Computed values

| formula | symmetry | case | functional | result |
|---|---|---|---|---|
| monoclinic InAl2P3 | #9 | - | AMSET (on r2SCAN's bands) | μe in the photodiode 335.7 cm2/V·s; hole mobility in the photodiode 101.3 cm2/V·s |
| monoclinic Bi2W3O12 | #14 | start: r²SCAN | G₀W₀@r2SCAN | G0W0-corrected r2SCAN minimum direct band gap 5.02 eV; smallest vertical gap minus band gap by single-shot GW on r2SCAN orbitals 0.06 eV |